Calculated properties

Calculations on ZnPdTi$_2$ (I4/mmm) with DFT (PBEsol) yield a bulk elastic modulus of 142 GPa.

With DFT (PBEsol), we obtain for Ba4Hg2BiAsSb2 (Pm) a bulk elastic modulus of 33 GPa.

Calculations on WRuNi2 (I4/mmm) with DFT (PBEsol) yield a bulk elastic modulus of 292 GPa.

With HSE06 hybrid DFT, we obtain for RuMo$_3$Nb$_4$ (Pmmm) a bulk elastic modulus of 243 GPa.

With DFT (PBEsol), we obtain for AuK$_4$RbAs$_2$ (R$\bar{3}$m) a bulk elastic modulus of 20 GPa.

With MACE-MPA-0 (machine-learned potential), we obtain for AuKRbSb (Ama2) a bulk elastic modulus of 18 GPa.

With DFT (PBEsol), we obtain for ordered SrS$_{0.75}$Se$_{0.25}$ (Pm$\bar{3}$m) a bulk elastic modulus of 51 GPa.

Calculations on Al$_2$GaPtCa (I4mm) with PET-OMat-S (machine-learned potential) yield a bulk elastic modulus of 80 GPa.

Calculations on Ni$_2$VSi$_2$ (P4/mbm) with DFT (PBEsol) yield a bulk elastic modulus of 209 GPa.

Calculations on HgSnN2 (I-42d) with PET-OMat-S (machine-learned potential) yield a bulk elastic modulus of 108 GPa.

Calculations on VHfO$_4$ (I4$_1$md) with DFT (PBEsol) yield a bulk elastic modulus of 224 GPa.

With DFT (PBEsol), we obtain for ordered Cd$_{0.25}$Hg$_{0.25}$Zn$_{0.5}$Se (P3m1) a bulk elastic modulus of 56 GPa.

With r2SCAN meta-GGA, we obtain for InB$_3$P$_2$As$_2$ (Cm) a bulk elastic modulus of 114 GPa.

With SevenNet-0 (machine-learned potential), we obtain for ordered Mn$_2$FeSi$_{1.5}$Ge$_{1.5}$ (Imm2) a bulk elastic modulus of 172 GPa.

With DFT (PBEsol), we obtain for Zn$_2$CaSi (R$\bar{3}$m) a bulk elastic modulus of 55 GPa.

Calculations on PbAuAgO$_2$ (C2/c) with MACE-MPA-0 (machine-learned potential) yield a bulk elastic modulus of 41 GPa.

With PET-OMAD-S (machine-learned potential), we obtain for PbSnSi$_2$O$_8$ (Cmm2) a bulk elastic modulus of 206 GPa.

With DFT (PBEsol), we obtain for Zn$_2$AgBO$_4$ (I$\bar{4}$2m) a bulk elastic modulus of 162 GPa.

Calculations on KScTe$_2$ (R3m) with SevenNet-0 (machine-learned potential) yield a bulk elastic modulus of 23 GPa.

With PBEsol0, we obtain for GaMnInF$_6$ (P312) a bulk elastic modulus of 38 GPa.

With DFT (PBEsol), we obtain for Sr$_3$AsBi (Pmmn) a bulk elastic modulus of 34 GPa.

Calculations on Al$_3$Sc$_3$P$_2$O$_6$ (C2/m) with DFT (PBEsol) yield a bulk elastic modulus of 129 GPa.

Calculations on Pt$_3$Ca$_2$Si (R$\bar{3}$m) with HSE06 hybrid DFT yield a bulk elastic modulus of 131 GPa.

With PET-OMat-S (machine-learned potential), we obtain for NbTiY$_2$Ge$_2$ (P$\bar{4}$m2) a bulk elastic modulus of 86 GPa.